PET-OMAD-S (machine-learned potential) predicts that monoclinic Zn5CdSTe4Se (Cm) has a ΔEf of -0.5 eV/atom.
MACE-MPA-0 (machine-learned potential) gives orthorhombic InRb3P2 (Ibam) a bulk modulus B0 of 17 GPa.
HSE06 predicts that LaHfRh2 (P4/mmm) has a calculated band gap of 0.0 eV.
PBEsol predicts that tetragonal Zn3Pt2Nb (P4/mmm) has a DOS near EF (about ±0.2 eV) of 0.323 states/eV per atom, a Voigt–Reuss–Hill shear modulus of 67.56 GPa, a Hill-averaged Young's modulus of 180.6 GPa, an elastic stiffness constant C11 of 284.9 GPa, an elastic stiffness constant C12 of 121.7 GPa and an elastic stiffness constant C13 of 163.6 GPa.
HSE06 predicts that tetragonal SnRaLiNaSe4 (I-4) (uniaxial [001] strain of +3.6%) has a calculated lowest direct bandgap of 2.996 eV.
r²SCAN predicts that trigonal CdPb2S2Se (P-3m1) has a mh* (harmonic average over directions) of 0.487 mₑ.
PBEsol gives K3Ta2AsO9 (P-3m1) (remark: doubtful) a mh* (harmonic average over directions) of 1.361 mₑ.
HSE06 predicts that monoclinic Cu6Pt3Ni2Co (C2/m) (remark: doubtful) has a ΔEf of -0.1 eV/atom.
HSE06 gives monoclinic CdBeSe2 (Cm) (-2.25% equibiaxial strain in (010)) a calculated lowest direct bandgap of 2.738 eV.
HSE06 predicts that Cs4TeSeS4 (Cm) has a ΔEf of -0.9 eV/atom.
PBEsol predicts that cubic Li2NaAs (Fm-3m) has a bulk modulus B0 of 36 GPa.
LDA predicts that trigonal SnGa2Ni2 (P-3m1) (-1.5% equibiaxial strain in (0001)) has a V/N of 14 Å3/atom.
PBEsol gives tetragonal Zn2HgMgS4 (I-42m) an elastic stiffness constant C13 of 58.90 GPa, an elastic stiffness constant C33 of 93.11 GPa, an elastic stiffness constant C44 of 32.80 GPa, an isotropic Poisson ratio (VRH) of 0.343, a polycrystalline longitudinal elastic wave velocity vl of 4.609 km s⁻¹ and a transverse elastic wave velocity in the polycrystal of 2.255 km s⁻¹.
MACE-MPA-0 (machine-learned potential) predicts that triclinic In2RhCoO8 (P-1) has a V/N of 12 Å3/atom.
r²SCAN+rVV10+SOC gives Ta2NbRu6Pt3 (C2/m) (at 8 GPa) a DOS near EF (about ±0.4 eV) of 0.657 states/eV per atom.
PBEsol gives orthorhombic Al9WTi2 (Fmmm) a ΔEf of -0.3 eV/atom.